Computed values

ωB97M-V/C-PCM//B3LYP-D4 with no outer waters predicts that the aqueous half-reaction [MoOCl2(OH)2(H2O)]⁻ + H⁺ + e⁻ ⇌ [MoCl2(OH)3(H2O)]⁻ (remark: the same calculation in ωB97M-V/SMD missed its lab check) has a standard reduction potential vs. SHE of -0.04 V.
PBEsol predicts that the band of the rock of CH3 bonded to Si (mixed with the antisymmetric Si-C stretch of CH3 bonded to Si; the 2nd highest in wavenumber of 3 such; 2 modes per cell) at the reacting site after the step Si-H* + SiMe3(NMe2) → Si-SiMe3* + HNMe2 on Si(111) with each topmost Si atom capped by a single H (1.2 nm² cell) (remark: the product may have lower forms) has a harmonic freq. (intensity-weighted avg.) of 725 cm⁻¹.
rev-vdW-DF2 gives the Co/Si-terminated CoSi(100) slab with Ga substituted for one of its top-layer Si atoms (remark: this method missed its lab check on pure metals) a solute segregation energy (zero at the corresponding site 4.4 Å deep, negative where this site is more stable) of -0.43 eV.
scalar-relativistic MP2 predicts that an isolated pair of neutral Al and Sc atoms (lowest electronic state found, classical scattering by the repulsive part of the potential, by centre-of-mass energy) (remark: not checked against measurements) has a diffusion cross section at 100 eV of 3.26 Å², a diffusion cross section at 300 eV of 1.75 Å², a diffusion cross section at 1000 eV of 0.759 Å² and a diffusion cross section at 3000 eV of 0.333 Å².
r2SCAN gives SiGe (F-43m) with N on 3.12% of the Si sites (7.3×10²⁰ cm⁻³) (ordered alloy, periodic array of neutral dopants, at the undoped r2SCAN lattice, no spin-orbit coupling) (remark: not checked against measurements) a zone-folding-corrected conduction-band group velocity relative to the undoped band's, at the Fermi level that one electron per dopant would give of 0.90, an unfolded CB spectral weight at E<sub>F</sub> assuming 1 e⁻ per dopant of 72 %, a N character of the CB (at E<sub>F</sub> for 1 e⁻ per dopant) of 3.9 % and a pre-doping CB weight on the replaced atom at E<sub>F</sub> for 1 e⁻ per dopant of 1.5 %.
HSE06 on r²SCAN+rVV10 geometries gives an R-stacked WS<sub>2</sub>(top)/MoS<sub>2</sub>(bottom) bilayer in the AbA CaC registry (sites lettered from the bottom, anions in capitals, strained to a common lattice, in an applied vertical field D/ε0, positive upward, atoms held fixed) (remark: not checked against measurements) a theoretical E<sub>g</sub> (E<sub>ext</sub> = -2 V/nm) of 1.776 eV, a theoretical E<sub>g</sub> (E<sub>ext</sub> = 0 V/nm) of 1.648 eV and a theoretical E<sub>g</sub> (E<sub>ext</sub> = 2 V/nm) of 1.487 eV.
r²SCAN-D4//ωB97X-D3(BJ) predicts that the gas-phase dissociative ionization e⁻ + ZnMe2(py) → ZnMe(py)⁺ + CH3 + 2 e⁻ (py: pyridine) (remark: not checked against measurements) has a thermochemical threshold at 0 K of 7.57 eV.
rev-vdW-DF2//r²SCAN+rVV10 gives the reaction O-H* + SiHCl3 → O-SiCl3* + H2 on a-Al<sub>2</sub>O<sub>3</sub> (7.2 OH/nm²) (1.11 nm² cell) (remark: r2SCAN+rVV10 missed its lab check on barriers; a higher saddle may lie on the way; includes a surface proton's move; one patch of a glass that a learned potential made; other bonds change too; the slab has a lower form) a transition-state energy relative to the adsorbed state of 0.65 eV.
B2GP-PLYP-D3(BJ)//ωB97X-D3(BJ) gives the gas-phase dissociative ionization e⁻ + ZnEt(OEt) → ZnEt + OEt⁺ (rearranged) + 2 e⁻ (remark: not checked against measurements) a thermochemical threshold at 0 K of 9.97 eV.
r²SCAN+rVV10 gives a ferroelectric Pca2_1 HfO<sub>2</sub>(111) film sandwiched between N-terminated MoN(0001) electrodes under short-circuit conditions (6 cation planes thick, NiAs-type MoN strained to fit the film, abrupt single-domain model, polarization counted from cubic fluorite) (remark: not checked against measurements) a lower principal misfit strain in the electrode fitted to the film (+ tensile, − compressive) of -5.9 % and an electrode ε<sub>1</sub> (higher principal value, matched to film, tensile +) of -3.4 %.
PBEsol predicts that the band of the rock of CH3 bonded to three Ru (the lower in wavenumber of 2 such; one mode per cell) at the reacting site before the step Me* + H* → CH4 (earlier: CH4 dissociates at a bond to H) on bare Ru(0001) (1.0 nm² cell) (remark: such values missed their lab check in r2SCAN+rVV10) has a ν̃_harm of 356 cm⁻¹.
r²SCAN ΔSCF gives a Zn atom (with a share of the trapped electrons; neighbours O at 2.01, 2.18 and 2.45 Å; nearest metal Ga at 2.50 Å; 1.44 Å from the defect) at an O vacancy (charge 0; the missing O was bonded to 2 Ga and 1 Zn; nearest metals Zn at 1.4 Å, Ga at 1.7 Å, Ga at 2.8 Å, Ga at 3.6 Å and In at 3.7 Å) in amorphous InGaZnO4 of low density (5.24 g/cm³) (remark: not checked against measurements; a learned potential made the glass) a XPS chemical shift ΔE<sub>b</sub> of the Zn 2p level relative to its mean in the defect-free film of 0.69 eV.
HSE06 on r²SCAN geometries gives an O atom (bonded to 1 Ga and 2 Zn at 1.82 to 1.92 Å) in amorphous In-Ga-Zn oxide (In:Ga:Zn = 1:3:6) (defect-free, quenched sample 1) (remark: such values missed their lab check; a learned potential made the glass) a nuclear quadrupole coupling constant C_Q of ¹⁷O of 5.99 MHz.
HSE06 gives a Si atom (bonded to 3 O at 1.63 to 1.71 Å and 1 Al at 2.39 Å; 1.5 Å from the defect's centre; 0.3 Å into the amorphous Al2O3 from the interface) at an O vacancy (charge 0; 0.6 Å into the amorphous Al2O3 from the interface) in a stack of amorphous Al2O3 on amorphous SiO2 (remark: one small model of the interface) a Si IAO charge (ground state) of 1.26 e.
a collision-limit estimate on ωB97M-V//PBE0-D3(BJ) gives the gas-phase reaction ZrEt → Zr + Et (remark: not checked against measurements; a ground state's spin is unsure; spin-orbit coupling is treated only roughly) a log10 of the upper limit to the high-pressure-limit rate constant (s⁻¹) at 200 °C of -8.2, a log10 of the upper limit to the high-pressure-limit rate constant (s⁻¹) at 300 °C of -3.9 and a log10 of the upper limit to the high-pressure-limit rate constant (s⁻¹) at 400 °C of -0.9.
RPBE + transition-state theory with r²SCAN vibrations gives an adsorbed Al atom on the Ca termination of C15 Al<sub>2</sub>Ca(311) (ideal cut, lowest-energy termination) (remark: the same calculation in r2SCAN missed its lab check on pure metals' adatoms; this ideal face wouldn't be stable in equilibrium) a log10 of the [0-11]-direction defect diffusion coefficient in cm²/s at 300 °C of -8.1.
HSE06 on r²SCAN+rVV10 geometries predicts that 2L WSe<sub>2</sub> (3R, AbA/BcB) (at -4% biaxial strain, sites lettered from the bottom, anions in capitals) (remark: not checked against measurements) has a theoretical band gap of 1.8 eV.
PBEsol gives Hf<sub>Cu</sub> in theta-copper dialuminide (remark: not checked against measurements) a formation energy relative to the unstrained crystal at -1.5% hydrostatic volume strain of 200 meV, a formation energy relative to the unstrained crystal at +1.5% hydrostatic volume strain of -193 meV, a formation energy shift under -2% in-plane biaxial strain on (001) of 310 meV, a formation energy shift under +2% in-plane biaxial strain on (001) of -261 meV, a formation energy relative to the unstrained crystal at -1% strain under [100] uniaxial stress of 43 meV and a formation energy relative to the unstrained crystal at +1% strain under [100] uniaxial stress of -46 meV.
scalar-relativistic LDA gives an isolated neutral Li–Ca atom pair (lowest electronic state found, head-on collision, by centre-of-mass energy) (remark: not checked against measurements) a distance of closest approach r<sub>0</sub> at E = 1 eV of 2.098 Å, a distance of closest approach r<sub>0</sub> at E = 3 eV of 1.659 Å, a distance of closest approach r<sub>0</sub> at E = 10 eV of 1.234 Å, a distance of closest approach r<sub>0</sub> at E = 30 eV of 0.946 Å, a distance of closest approach r<sub>0</sub> at E = 100 eV of 0.637 Å and a distance of closest approach r<sub>0</sub> at E = 300 eV of 0.418 Å.
HSE06 gives V<sub>O</sub> in zircon (ZrSiO<sub>4</sub>) (charge -1, spin 1/2, about Cs symmetry, nucleus: O with 1 Si at 1.68 Å and 2 Zr at 2.16 to 2.21 Å, 4.36 Å from the atom with the most spin) a principal component of A(¹⁷O) with the smallest absolute value of 2.05 MHz, an oxygen-17 hyperfine interaction tensor eigenvalue with the middle absolute value of 2.75 MHz, a ¹⁷O HFC principal value A<sub>ii</sub> (greatest in magnitude) of 3.54 MHz and an A<sub>iso</sub>^core(¹⁷O) of -0.17 MHz.
ωB97M-V//ωB97X-D3(BJ) predicts that the gas-phase dissociation CF3OCH3⁺ → CH3OCF2⁺ + F (parent molecule: methyl trifluoromethyl ether) (remark: not checked against measurements) has an energy of dissociation at 0 K of 1.28 eV.
r2SCAN gives an extra Sc atom in amorphous Al2O3 (charge 0, mean over cells' lowest sites) (remark: this method missed its lab check; a learned potential made the glass; charge or spin leaves the guest in some cells) a distance from Sc to its nearest neighbor of 2.04 Å.
DD-PBE0 + transition-state theory with r²SCAN prefactors predicts that an O vacancy in amorphous In-Ga-Zn oxide (In:Ga:Zn = 2:3:1) (174-atom sample no. 5) (remark: a learned potential made the glass; not checked against measurements) has an activation energy for defect diffusion (charge +2, 100–400 °C) of 1.44 eV and a log10 of the pre-exponential factor of the diffusion coefficient in cm²/s, q = +2, from 100 to 400 °C of -2.0.
HSE06 on r²SCAN geometries gives a Zn atom (bonded to 4 O; 3.96 Å from the defect) at an O vacancy holding one H (charge +1; as H on metal; the missing O was bonded to 3 Ga and 1 Zn; nearest metals Ga at 1.8 Å, Ga at 2.2 Å, Ga at 2.3 Å, Zn at 2.3 Å and Ga at 2.9 Å) in amorphous In-Ga-Zn-O (In:Ga:Zn = 1:3:2) (remark: such values missed their lab check; a learned potential made the glass) a ⁶⁷Zn quadrupolar coupling constant C_Q of 23.4 MHz.
RPBE//r²SCAN+rVV10 gives the reaction O-H* + SiH3(NiPr2) → O-SiH3* + HNiPr2 (first ligand exchange) on Ge(100)-(2×1), with one OH and one H on each dimer, and every OH on the same side of the row (1.28 nm² cell) (remark: r2SCAN+rVV10 missed its lab check on barriers; a higher saddle may lie on the way) a forward reaction barrier from the adsorbed state of 0.56 eV and a ΔE‡ measured from the infinitely separated reactants of 0.99 eV.
r2SCAN predicts that an isolated Mo atom dissolved in a-SiOₓ of composition x = 1.5 (charge +2, mean over cells' lowest sites) (remark: the glass is a bond-switching model) has a total spin moment M<sub>tot</sub> of 2 μ_B.
RPBE//rev-vdW-DF2 gives MoCl<sub>4</sub>/t-MoSi<sub>2</sub>(112) (Si-terminated) (remark: the same calculation in rev-vdW-DF2 missed its lab check) a chemisorption or physisorption energy (negative if bound) of -1.16 eV and an E<sub>f</sub> [reference phases: Mo(s), HCl(g), H<sub>2</sub>(g)] of -1.85 eV.
B2GP-PLYP-D3(BJ)//ωB97X-D3(BJ) gives the gas-phase EI fragmentation C<sub>2</sub>Cl<sub>4</sub> + e⁻ → [CCl<sub>2</sub>]⁺ + CCl<sub>2</sub> + 2e⁻ (parent molecule: tetrachloroethylene) (remark: this method's mean absolute error is over its lab check's limit) a thermochemical threshold at 0 K of 14.08 eV.
r²SCAN molecular dynamics gives the recoil ejection of H from the surface of dimerized Si<sub>0.5</sub>Ge<sub>0.5</sub>(100) (2×1) precovered with one H per dimer atom and loaded with an additional 0.8 HF per nm² (kick along the outward normal to the H atom, which has 1 H-Ge bond to the surface and is outermost, 1.22 nm² cell at 0 K, one trajectory after a recoil of 3.333 eV) a site-projected magnetic moment of the H (atomic spheres) at 2.26 fs of 0.00 μ_B, a site-projected magnetic moment of the H (atomic spheres) at 5.26 fs of 0.00 μ_B, a site-projected magnetic moment of the H (atomic spheres) at 9.73 fs of 0.32 μ_B and a site-projected magnetic moment of the H (atomic spheres) at 16.03 fs of 0.36 μ_B.
scalar-relativistic r²SCAN gives an isolated neutral B–Ti atom pair (lowest electronic state found, spin-unrestricted) a ⟨S²⟩(R = 0.8 Å) of 0.76, a ⟨S²⟩(R = 0.9 Å) of 0.76, a ⟨S²⟩(R = 1 Å) of 0.76, a ⟨S²⟩(R = 1.1 Å) of 0.75, a ⟨S²⟩(R = 1.2 Å) of 0.75 and a ⟨S²⟩(R = 1.3 Å) of 0.75.
HSE06 predicts that wurtzite GaN with Zn on 4.17% of the cation sites and Ge on 4.17% of the cation sites (stress-free, one quasi-random Ga44Zn2Ge2N48 cell) (remark: not checked against measurements) has a unit-cell dimension a of 3.186 Å and a c lattice parameter of 5.180 Å.
ωB97M-V/C-PCM//B3LYP-D4 with no outer waters gives the aqueous equilibrium [Zn(H2O)6]²⁺ + C2H4N4 ⇌ [Zn(C2H4N4)(H2O)5]²⁺ + H2O (ligand, in any protonation state: 3-amino-1,2,4-triazole) (remark: the same calculation in ωB97M-V/SMD missed its lab check) a log10 of the complex formation constant at 25 °C of 3.0.